When neutral O in an interstitial position in tetragonal Al$_3$ZnAg$_4$Ca$_2$ in P-4m2 (30-site supercell, all Δμ = 0 relative to the elemental phases) is calculated with r2SCAN+rVV10, the formation energy is -3.89 eV.

When trigonal Zn$_2$Ni$_3$Mn in P-3m1 is calculated with MACE-MPA-0 (machine-learned potential) (remark: without LO-TO splitting), the highest zone-center phonon frequency is 233 cm⁻¹.

When a (010) slab of monoclinic Mg$_3$Se$_2$Te in Cc (d$_{slab}$ = 13.0 Å) is calculated with r2SCAN+rVV10, the electron affinity is 3.28 eV.

We ran PBEsol on VNi12Ga3 in P4/mmm and found that its density of states within about 0.4 eV of the Fermi level is 0.891 states/eV per atom, its spin polarisation near the Fermi level is -12.63 %, its shear modulus (Hill average) is 95.87 GPa, its Young's modulus (Hill average) is 250.5 GPa, its elastic constant C11 is 293.3 GPa and its elastic constant C12 is 177.0 GPa.

When a (100) slab of monoclinic Ru$_3$Cu$_2$O$_8$ in C2/m (d$_{slab}$ = 9.4 Å) is calculated with LDA (remark: doubtful), the work function is 5.63 eV.

We ran BEEF-vdW on the (100) surface of LaNi4In6 in I-42m (10.0 Å film) and found that its computed band gap is 0.00 eV.

We ran r2SCAN on a Si dopant on a C site in hexagonal SnAlNb$_4$C$_2$ in P-6m2 (site fraction 1/8) and found that its substitution energy is 2.88 eV.

When a Nb dopant on a W site (next to 1 Ge and 9 Si) in orthorhombic MoW$_3$GeSi$_7$ in Imm2 (site fraction 1/9) is calculated with HSE06, the density of states within about 0.4 eV of the Fermi level is 0.138 states/eV per atom.

When ScNiSn in P-62m is calculated with BEEF-vdW, the computed band gap is 0.00 eV.

We ran sX-LDA on a nanosheet of HfS$_2$ and found that its ionization potential is 6.85 eV.

We ran PBEsol on PdGaF6 in P-1 and found that its lowest optical phonon at the zone centre (negative if imaginary) is 126.3 cm⁻¹.

When Ba substituting for Cs (site 2 of 2) in CsFeF4 in P4/nmm (1 in 4) is calculated with WC (remark: not the ground state; doubtful: the cell's symmetry or starting geometry may have kept it from a lower structure), the substitution energy is -3.43 eV.

We ran SevenNet-l3i5 (machine-learned potential) on orthorhombic Zn$_5$Mg$_2$O$_7$ in Immm and found that its bulk modulus is 166 GPa.

We ran PBEsol on the (010) surface of Na2US3 in C2/m (5.9 Å film) and found that its net magnetic moment is 0.33 μB per atom.

When monoclinic Ni$_2$Co in C2/c is calculated with MEAM (force field), the shear modulus (Hill average) is 90.67 GPa, the Young's modulus (Hill average) is 236.2 GPa, the Poisson's ratio (Hill average) is 0.302, the longitudinal speed of sound in a polycrystal is 6.006 km/s, the transverse speed of sound in a polycrystal is 3.197 km/s and the elastic Debye temperature is 478.2 K.

When a neutral Ag-site vacancy in cubic Cu$_2$Ag in Fd-3m (24-atom supercell, Ag-rich conditions) is calculated with SCAN (remark: doubtful: it includes the strain energy of another functional's geometry), the formation energy is 1.44 eV.

We ran HSE06 on tetragonal perovskite HfSrO$_3$ and found that its volume is 13.6 Å³ per atom.

We ran SevenNet-l3i5 (machine-learned potential) on a neutral O vacancy (next to 1 Ti) in BaTiO3 in Pm (30-atom cell, from the pure elements) (remark: doubtful: the cell, or its vacuum, may be too small for this result) and found that its formation energy is 4.90 eV.

We ran MS1 on neutral In on the Pd site (site 1 of 2) in tetragonal InAu$_{12}$Pd$_3$ in P4/mmm (32-atom host supercell) and found that its density of states within about 0.4 eV of the Fermi level is 0.353 states/eV per atom.

When neutral Zn on the Hf site in tetragonal Ga$_6$ZnHf in P4/mmm (32-atom host supercell) is calculated with HSE06, the density of states within about 0.4 eV of the Fermi level is 0.324 states/eV per atom.

When a (001) slab of orthorhombic Al$_2$NiSc in Cmcm (d$_{slab}$ = 13.3 Å) is calculated with GAM, the work function is 3.86 eV.

When a neutral Pt-site vacancy (site 1 of 2) in trigonal Pt$_4$TiSe$_{10}$ in P-3m1 (45-site supercell, all Δμ = 0 relative to the elemental phases) is calculated with r2SCAN+D3(BJ), the formation energy is 3.47 eV.

When triclinic Sn$_8$Pd$_5$Ni in P1 is calculated with MACE-MPA-0 (machine-learned potential), the formation energy is -0.43 eV per atom.

We ran MACE-MPA-0 (machine-learned potential) on a P dopant on an O site (site 1 of 4) in orthorhombic PbB$_4$O$_7$ in Pmn2$_1$ (site fraction 1/28) and found that its substitution energy is 7.63 eV.

We ran BLYP on Pb substituting for V (site 1 of 2) in V2CrGaO6 in R3 (1 in 8) and found that its net spin moment of the cell is 1 μB and its largest spin moment on one atom is 2.460 μB.

When a Ni dopant on a Co site in hexagonal Co$_3$Ta in P6$_3$/mmc (site fraction 1/18) is calculated with r2SCAN, the lattice constant a is 5.118 Å, the lattice constant c is 4.119 Å, the mean distance from the doped site to its 12 nearest neighbours is 2.545 Å and the change in volume per atom is 0.113 %.

When a Br dopant on a S site (site 3 of 3) in hexagonal AlLa$_3$MgS$_7$ in P6$_3$ (site fraction 1/14) is calculated with mBEEF (remark: doubtful: the moment doesn't fit the electron count, so bands are partly filled on this k-mesh), the net spin moment of the cell is 0.559 μB and the largest spin moment on one atom is 0.099 μB.

When a neutral Ta-site vacancy (16-fold site) in rhombohedral Ru$_7$Ta$_6$ in R-3m (52-atom supercell, Ta-rich conditions) is calculated with HSE06 (remark: doubtful: it includes the strain energy of another functional's geometry), the formation energy is 2.64 eV.

We ran HISS+SOC on the (11-20) surface of Ta4ZnGaC2 in P-6m2 (4.6 Å film) and found that its computed band gap is 0.00 eV.

We ran PBEsol on a Ti dopant on a Rh site in L12 Rh$_3$Ta (site fraction 1/24) and found that its substitution energy is 0.20 eV.

We ran PET-MAD-S 1.6 (machine-learned potential) on a neutral Te-site vacancy (site 1 of 7) in rhombohedral Zn$_5$Hg$_2$Te$_7$ in R3m (42-site supercell, all Δμ = 0 relative to the elemental phases) and found that its formation energy is 2.08 eV.

When a F dopant on an O site (site 3 of 6) in triclinic VIn$_2$ZnO$_6$ in P1 (site fraction 1/18) is calculated with HSE06, the computed widest gap near the Fermi level is 2.223 eV, the computed gap between filled and empty levels is 2.223 eV, the net spin moment of the cell is 4 μB and the largest spin moment on one atom is 1.631 μB.